Calculated properties

gaseous Ru(C2Me2)(CO)4, C2Me2: 2-butyne by PBE0-D3(BJ) -> molecular dipole 2.30 D, highest occupied molecular orbital eigenvalue, ε_HOMO -6.57 eV, theoretical H-L gap 5.39 eV, zero-point vibrational energy (ZPVE) 313.5 kJ mol⁻¹, standard entropy S° at 298 K 520 J/(mol K), harmonic wavenumber of the strongest infrared band 2119 cm-1
isolated neutral Sr–Cs diatomic system, lowest state identified, negative values mean the cesium end is negative by scalar-relativistic r²SCAN -> dipole moment at a separation of 1.4 Å -0.39 D, dipole moment at a separation of 1.5 Å -0.96 D, dipole moment at a separation of 1.6 Å -0.56 D, dipole moment at a separation of 1.8 Å 0.01 D, dipole moment at a separation of 2 Å 1.05 D, dipole moment at a separation of 2.2 Å 1.43 D
gaseous InCl(NEtMe), name: chloro(ethylmethylamido)indium by ωB97M-V without VV10//ωB97X-D3(BJ) -> μ_tot 4.06 D
gaseous SnF4(CO), name: carbonyltetrafluorotin by ωB97M-V without VV10//ωB97X-D3(BJ) -> μ_tot 2.59 D
gaseous Ga(SiCl2CH3)(CH3)2 by ωB97X-D3(BJ) -> μ_tot 2.80 D
gaseous Hf(NMe2)4(C2H4) by PBE0-D3(BJ) -> molecular dipole 0.18 D, highest occupied molecular orbital eigenvalue, ε_HOMO -5.78 eV, theoretical H-L gap 5.50 eV, zero-point vibrational energy (ZPVE) 989.9 kJ mol⁻¹, standard entropy S° at 298 K 721 J/(mol K), harmonic wavenumber of the strongest infrared band 2960 cm-1
gaseous SbH2(tBu), name: (tert-butyl)dihydridoantimony by ωB97M-V without VV10//ωB97X-D3(BJ) -> μ_tot 0.95 D
gaseous Ru(C5H4SiMe3)2 (C5H4SiMe3 has SMILES C[Si](C)(C)c1cc[cH-]c1), from the crystal with space group P21/c, 2 formula units per primitive cell, hypothetical packing copied from the Fe analogue by rev-vdW-DF2 -> total dipole moment μ_tot 0.12 D, average ruthenium–carbon bond length 2.185 Å
gaseous AsH2Et by PBE0-D3(BJ) -> molecular dipole 1.07 D, highest occupied molecular orbital eigenvalue, ε_HOMO -7.18 eV, theoretical H-L gap 6.88 eV, zero-point vibrational energy (ZPVE) 213.2 kJ mol⁻¹, standard entropy S° at 298 K 302 J/(mol K), harmonic wavenumber of the strongest infrared band 2185 cm-1
gaseous Al(OAc)3 by PBE0-D3(BJ) -> molecular dipole 0.17 D, highest occupied molecular orbital eigenvalue, ε_HOMO -8.86 eV, theoretical H-L gap 8.64 eV, zero-point vibrational energy (ZPVE) 414.0 kJ mol⁻¹, standard entropy S° at 298 K 512 J/(mol K), harmonic wavenumber of the strongest infrared band 1554 cm-1
gaseous ZnH(NEtMe) by PBE0-D3(BJ) -> molecular dipole 0.52 D, highest occupied molecular orbital eigenvalue, ε_HOMO -5.71 eV, theoretical H-L gap 5.33 eV, zero-point vibrational energy (ZPVE) 304.7 kJ mol⁻¹, standard entropy S° at 298 K 356 J/(mol K), harmonic wavenumber of the strongest infrared band 2953 cm-1
gaseous TiCl(OMe)3 by PBE0-D3(BJ) -> molecular dipole 3.94 D, highest occupied molecular orbital eigenvalue, ε_HOMO -8.10 eV, theoretical H-L gap 6.88 eV, zero-point vibrational energy (ZPVE) 332.5 kJ mol⁻¹, standard entropy S° at 298 K 481 J/(mol K), harmonic wavenumber of the strongest infrared band 1192 cm-1
gaseous SiH2(py), name: dihydrido(pyridine)silicon by ωB97M-V without VV10//ωB97X-D3(BJ) -> μ_tot 6.70 D
gaseous Co(SiH3)2(CO)2(NO) by ωB97X-D3(BJ) (remark: spin-contaminated) -> μ_tot 0.35 D
gaseous MoCpMe2, name: (cyclopentadienyl)dimethylmolybdenum by ωB97M-V without VV10//ωB97X-D3(BJ) (remark: a ground state's spin is unsure) -> μ_tot 3.00 D
isolated neutral Ar–Hf diatomic system, lowest state identified, negative values mean the hafnium end is negative by scalar-relativistic r²SCAN -> dipole moment at a separation of 2.2 Å -2.83 D, dipole moment at a separation of 2.4 Å -2.79 D, dipole moment at a separation of 2.6 Å -2.10 D, dipole moment at a separation of 2.8 Å -1.69 D, dipole moment at a separation of 3 Å -1.29 D, dipole moment at a separation of 3.25 Å -0.87 D
gaseous SiF3(hfac), name: trifluoro(hexafluoroacetylacetonato)silane by ωB97M-V without VV10//ωB97X-D3(BJ) -> μ_tot 2.40 D
isolated neutral F–Mg diatomic system, lowest state identified, negative values mean the magnesium end is negative by scalar-relativistic r²SCAN -> dipole moment at a separation of 0.1 Å 2.36 D, dipole moment at a separation of 0.15 Å -0.82 D, dipole moment at a separation of 0.2 Å -0.98 D, dipole moment at a separation of 0.25 Å -0.56 D, dipole moment at a separation of 0.3 Å -0.42 D, dipole moment at a separation of 0.35 Å -1.35 D
gaseous PdBr2, name: palladium dibromide by ωB97M-V without VV10//ωB97X-D3(BJ) -> μ_tot 3.27 D
gaseous SiH2Et2, name: diethylsilane by ωB97M-V without VV10//ωB97X-D3(BJ) -> μ_tot 0.80 D
gaseous RuMeCl, name: chloro(methyl)ruthenium by ωB97M-V without VV10//ωB97X-D3(BJ) (remark: a ground state's spin is unsure) -> μ_tot 2.62 D
isolated neutral Mg–Te diatomic system, lowest state identified, negative values mean the tellurium end is negative by scalar-relativistic r²SCAN (remark: the basis may hold a barely bound electron too tightly) -> dipole moment at a separation of 0.4 Å 0.00 D
gaseous Mo(C5H4tBu)2(S2), from the crystal with space group P21/c, 4 formula units per primitive cell by rev-vdW-DF2 -> total dipole moment μ_tot 5.01 D, average molybdenum–sulfur bond length 2.450 Å, average molybdenum–carbon bond length 2.330 Å
gaseous SeHEt by PBE0-D3(BJ) -> molecular dipole 1.55 D, highest occupied molecular orbital eigenvalue, ε_HOMO -6.46 eV, theoretical H-L gap 6.08 eV, zero-point vibrational energy (ZPVE) 192.7 kJ mol⁻¹, standard entropy S° at 298 K 304 J/(mol K), harmonic wavenumber of the strongest infrared band 1269 cm-1